Calculated properties

When a 2D slab of SnZnTe2 is calculated with r²SCAN+D3(BJ), the lattice parameter along the a axis is 4.269 Å, the average nearest-neighbor distance is 2.706 Å and the geometric thickness (center to center of the outermost atoms) is 5.060 Å.
We ran r²SCAN on a 2D slab of TiSSe (two layers, turned 180°, Se over S) and found that its electronic DOS in a window of about ±0.2 eV centered on the Fermi energy is 0.186 states/eV per atom.
When Zr4C2SeS (space group P-6m2) (1 + 1 superlattice) is calculated with GGA-PBEsol, the formation energy from the elements is -1.4 eV/atom.
We ran PBE+D3(BJ) on a 2D slab of indium monosulfide and found that its EA is 4.5 eV.
When PdBrCl (space group R3m) (1 + 1 superlattice) is calculated with rev-vdW-DF2, the formation energy from the elements is -0.4 eV/atom.
We ran GGA-PBEsol on cubic Laves phase SrPd2 and found that its calculated band gap E_g is 0.0 eV.
When CsSnClI2 (space group Pmmm) is calculated with SevenNet-l3i5 (machine-learned potential), the volume is 44 Å^3/atom.
We ran rSCAN on TaNbAsP (space group Imm2) (1 + 1 superlattice) and found that its volume is 17 Å^3/atom.
We ran rev-vdW-DF2 on a 2D slab of GeBrI (two layers, turned 180°, I over Ge) (remark: doubtful) and found that its EA is 4.7 eV.
When PtPdSiGe (space group Pmc21) (1 + 1 superlattice) is calculated with GGA-PBE, the volume is 16 Å^3/atom.
We ran MACE-MPA-0 (machine-learned potential) on MgLaScO4 (space group I4mm) (1 + 1 superlattice) and found that its highest Γ-point phonon frequency of the simulation cell is 753.4 cm⁻¹.
When Co2NiPtCu4 (space group P4mm) (1 + 1 superlattice) is calculated with GGA-PBE, the formation energy from the elements is 0.0 eV/atom.
When a sheet of TiSe2 (two layers, turned 180°, Se over Ti) is calculated with GGA-PBE, the electronic DOS in a window of about ±0.2 eV centered on the Fermi energy is 0.302 states/eV per atom.
We ran optB88-vdW on a 2D slab of ordered GaSe0.5S0.5 (remark: doubtful) and found that its ionization potential (IP) is 6.4 eV.
When ordered AlP0.5As0.5 (space group R3m) is calculated with HSE06@PBE, the calculated band gap E_g is 2.1 eV.
We ran GLLB-SC on ordered Hf0.5Ti0.5O2 (space group P-4m2) (remark: doubtful) and found that its m_e* is 1.54 m_e.
We ran GGA-PBEsol on Mn2NiCuBiSb (space group P-4m2) (2 + 2 superlattice) and found that its electronic DOS in a window of about ±0.4 eV centered on the Fermi energy is 0.370 states/eV per atom, its DOS spin polarization near E_F is -4.59 % and its largest atomic spin magnetic moment is 3.871 μB.
We ran GGA-PBE on PrTaTe (space group P4/nmm) and found that its electronic DOS in a window of about ±0.4 eV centered on the Fermi energy is 3.134 states/eV per atom, its DOS spin polarization near E_F is 70.13 % and its largest atomic spin magnetic moment is 2.056 μB.
We ran vdW-DF-cx on a sheet of MnBi2Te4 (two layers, parallel, Te over Te) and found that its net magnetization is 0.7 μ_B/atom.
When Cd4S2TeSe (space group P-4m2) (3 + 3 superlattice) is calculated with GGA-PBEsol, the ρ is 5.361 g/cm³, the average nearest-neighbor distance is 2.592 Å, the lattice parameter along the a axis is 4.305 Å, the lattice parameter c is 36.12 Å, the average distance between Te and its 4 nearest neighbours is 2.776 Å and the average distance between Se and its 4 nearest neighbours is 2.633 Å.
When HfZrN2 (space group P-6m2) is calculated with GGA-PBE, the electronic DOS in a window of about ±0.4 eV centered on the Fermi energy is 0.253 states/eV per atom.
We ran GGA-PBEsol on Hf3ZrC2N2 (space group Pm) and found that its lattice parameter along the a axis is 5.593 Å, its lattice parameter b is 3.231 Å, its lattice parameter c is 5.594 Å, its ρ is 11.82 g/cm³, its average nearest-neighbor distance is 2.271 Å and its β (conventional cell) is 109.4 °.
When Zr2Ta2C2PN (space group P4/mmm) (3 + 3 superlattice) is calculated with optB88-vdW, the calculated band gap E_g is 0.0 eV.
We ran WC on GeNbCSn (space group P3m1) and found that its electronic DOS in a window of about ±0.4 eV centered on the Fermi energy is 0.663 states/eV per atom.